Compound	System	Theory	Energy relative to the unstrained cell [meV/atom]	Shear stress [GPa]
w-BN	sheared by +3% between the [1-100] and [0001] axes	GFN1-xTB (tight binding)	5.117	9.246